Calculated properties

According to r2SCAN+rVV10, an individual Sn atom on the (111) surface of Ir has a distance to the nearest Ir atom (at its lowest site) of 2.69 Å, a height above the clean surface's outermost atom (at its lowest site) of 2.22 Å, a Bader charge (at its lowest site) of 0.68 e, a magnitude of its Hirshfeld spin moment (at its lowest site) of 0.00 μB and an energy in the hcp hollow less that in the fcc hollow of 0.004 eV.